Simulation summary

Compound, Symmetry, System, Theory, Remark, Result
Ge-H oxidation in GeH(SiH3)2-H (SiGe model cluster) by CH3COOOH(aq), -, "concerted oxidation with 3 additional explicit waters, etchant concentration 1 mol L⁻¹", ωB97M-V/SMD//B3LYP-D4, "this method missed its lab check; B3LYP-D4 and ωB97M-V disagree, so the saddle may be misplaced; probably too high, as this functional overestimates saddles with a long O-O bond; ωB97M-V's barriers for Ge and SiGe are far above those from measured etch rates", gas-phase electronic energy component of the Gibbs free energy of activation at 25 °C 95.8 kJ/mol; continuum solvation contribution to the Gibbs energy of activation at 25 °C -8.6 kJ/mol; ΔZPVE term in ΔG‡ (25 °C) -4.1 kJ/mol; thermal enthalpy term in the activation free energy at 25 °C 2.7 kJ/mol; −TΔS contribution to ΔG‡ at 25 °C 45.9 kJ/mol
"Si–O bond-breaking reaction of water with Si(OSiH3)F2-OSiH3 (a cluster mimicking SiO2) promoted by aqueous ethane-1,2-diamine", -, "extra explicit waters: 3, etchant: 1 M, mechanism: associative", PBE0-D3(BJ)/SMD//B3LYP-D4, this method missed its lab check, "G(reactant complex) − G(separated reactants) at 25 °C 31.3 kJ/mol; ΔG_TS1 relative to the sum of the isolated reactants (Si–O bond making, T = 25 °C) 39.9 kJ/mol; G_rel of the 1st intermediate (adduct, T = 25 °C, referenced to separated reactants) 21.6 kJ/mol; TS2 free energy vs. free reactants (2 H transfers, 25 °C) 16.0 kJ/mol; second-intermediate free energy referenced to the free reactants (adduct, 25 °C) -26.6 kJ/mol; Gibbs free energy of the third intermediate (adduct) relative to the separated reactants at 25 °C -12.1 kJ/mol"
monoclinic hafnium(IV) oxide, P21/c, "titanium incorporated on the hafnium sublattice, charge +1, spin 1/2, about C1 symmetry, nucleus: Ti with 7 O at 1.88 to 2.24 Å, part of the defect, 2.07 Å from the atom with the most spin", HSE06, "transition-metal guests' couplings missed their lab check; the orbital term is left out, and may be large", A_dip(⁴⁷Ti) (A∥ = A_iso + 2A_dip) -0.27 MHz
the reaction Al(N(CH3)2)2Cl* → Al(N(CH3)2)Cl* + N(CH3)2* on Al-terminated Al3Ti(110), -, -, optB88-vdW//rev-vdW-DF2, the same calculation in rev-vdW-DF2 missed its lab check, activation barrier relative to the adsorbed reactant 0.87 eV; transition-state energy relative to the gas-phase reactant -1.98 eV
CoI adsorbed on Co(0001), -, -, RPBE//rev-vdW-DF2, the same calculation in rev-vdW-DF2 missed its lab check, "formation energy with Co(s), HI(g) and H2(g) as reference states -0.47 eV"
ferroelectric lithium metaniobate, -, interstitial tungsten, HSE06, a lower state may be missing; an unsure finite-size correction; the guest may have taken a host atom's site; this method missed its lab check on levels, 300 K emission peak width (FWHM) for capture of a VBM hole by the +5 charge state 0.80 eV
pristine Ru(0001), -, "tetrakis(dimethylamido)titanium adsorbed on a full inhibitor layer of bis(dimethylamino)dimethylsilane (bound by SiMe2(NMe2)2 → SiC6H17N2* + ½ H2; 1.9 per nm²), less one molecule per cell,, slab cell with a surface area of 1.57 nm²", r2SCAN+rVV10, not checked against measurements; it binds more strongly between the inhibitors, "molecular E_ads, negative for exothermic adsorption -1.19 eV"
Cu_Ta substitutional defect in amorphous Ta50C25N25, -, site-averaged, PBEsol on r2SCAN geometries, not checked against measurements; a learned potential made the glass; some hops differ from the host atom's; only 2 sites gave a value; sites were chosen for an easy hop of the host's atom, binding energy of the solute–V_Ta pair at neighbouring sites (positive = bound) 0.00 eV
aqueous-phase oxidation of GeH(OH)2-SiH3 (a model cluster for SiGe) with H2O2 at the Ge-Si bond, -, "microsolvated by 3 additional H2O, c(etchant) = 1 mol/L, oxidation in multiple steps", r2SCAN-D4/SMD//B3LYP-D4, this method missed its lab check, "Gibbs energy of the fourth intermediate relative to the separated reactants (with the bond broken and nothing in its place, 25 °C) 16.9 kJ/mol; Gibbs energy of the fifth transition state relative to the separated reactants (Ge-O forms, O-O breaks and 3 H transfers, 25 °C) 42.1 kJ/mol; Gibbs free energy change from the separated reactants to the product complex at 25 °C -436.8 kJ/mol"
bare C54-TiSi2(001), -, "C atom (bonded to 3 H and N; one of 2 alike) of intact adsorbed HNMe2, coverage 0.64 per nm²", PBEsol ΔSCF on r2SCAN+rVV10 geometries, "its lab check passed, but had no case like this; the thin slab distorts; the surface is metastable, as it has a lower form", BE(C 1s) relative to the Fermi edge with single-line experimental calibration 286.35 eV
β-Ga2O3:Ti (C2/m) with [Ti] = 3.2×10²¹ cm⁻³ (8.33% of the Ga sites), -, "neutral impurity under periodic boundary conditions, site surrounded by 6 O, cell held at the undoped r2SCAN lattice, without spin-orbit coupling", r2SCAN, "the same calculation in HSE06 missed its lab check; dopant states pin the Fermi level, so the carrier count is an estimate", optical bandgap increase with EF raised rigidly in the undoped host bands to give the same electron count 0.277 eV; rigid-band electron optical effective mass of the undoped host at equal carrier density 0.298 m_0; bare plasma frequency ωp of the pristine host under rigid-band n-type doping to the same carrier density 0.663 eV
am-Ga2O3, -, "O atom (bonded to 3 Ga at 1.83 to 1.90 Å) (the higher in coupling of 2 such), quenched structure 4, no defects", r2SCAN with semicore states, such values missed their lab check; a learned potential made the glass, ¹⁷O C_Q 5.27 MHz
indium gallium zinc oxide, P2/m, "oxygen monovacancy neighboring silicon incorporated on the gallium sublattice, cation-ordered structure, lowest-energy configuration for each charge state", HSE06, the pair may not be bound; its two charges lie on unlike sites or axes; not checked against measurements, "defect level E(+3/+1) − Ev, hydrostatic strain with ΔV/V₀ = -1.5% 2.159 eV; defect level E(+3/+1) − Ev, hydrostatic strain with ΔV/V₀ = +1.5% 2.426 eV; CTL (+3/+1) referenced to the valence band edge, -2% in-plane biaxial strain on (001) 2.306 eV; CTL (+3/+1) referenced to the valence band edge, +2% in-plane biaxial strain on (001) 2.320 eV; CTL (+3/+1) referenced to the valence band edge at -1% strain, uniaxial loading along [100] 2.268 eV; CTL (+3/+1) referenced to the valence band edge at +1% strain, uniaxial loading along [100] 2.317 eV"
an N dangling bond (backed by three Ga) near the interface of Al2SiO5 on GaN(0001), -, "1.1 Å into the GaN from interface 2, the N face, (000-1), of GaN against Al2SiO5, total charge 0, reaction: among the atoms of N• + H2, a step that breaks N-H and forms N-H", LC-ωPBE, one path at one site in one model; a more direct path may be much lower; the dangling bond's spin starts on another atom; not checked against measurements, forward activation energy 0.80 eV; backward barrier 0.80 eV
silicon nitride wet-etch step in which aqueous H3O⁺ breaks the Si-N bond of the model cluster Si(NH2)(OH)2-NH2 by acid hydrolysis, -, "extra explicit waters: 3, etchant: 1 M, mechanism: associative", r2SCAN-D4/SMD//B3LYP-D4, this method missed its lab check, Gibbs free energy change from the separated reactants to the product complex at 25 °C -100.4 kJ/mol
an isolated pair of neutral B and Ca atoms, -, "lowest electronic state found, classical scattering by the repulsive part of the potential, B striking Ca at rest, by laboratory energy", scalar-relativistic r2SCAN, not checked against measurements, nuclear stopping cross section per target atom at a projectile energy of 127 eV 84.6 eV Å²; nuclear stopping cross section per target atom at a projectile energy of 381 eV 133 eV Å²; nuclear stopping cross section per target atom at a projectile energy of 1270 eV 174 eV Å²; nuclear stopping cross section per target atom at a projectile energy of 3809 eV 198 eV Å²